Computed values

[r2SCAN+rVV10//rev-vdW-DF2] MoOCl3 on Mo(110) with 5.3 preadsorbed O atoms per nm², surface cell area 1.12 nm² (remark: the same calculation in rev-vdW-DF2 missed its lab check on clean surfaces; it may split as it lands; an adsorbed state may be short-lived): ΔE_ads relative to the clean surface (positive = weaker adsorption) = 1.04 eV
[rev-vdW-DF2] atomic H adsorbed on Ru(0001) precovered with 0.6 cymene per nm², 1.59 nm² cell, cymene: p-cymene (remark: this method missed its lab check on clean surfaces; the clean surface's cell may differ in width): ΔE_ads relative to the clean surface (positive = weaker adsorption) = 0.06 eV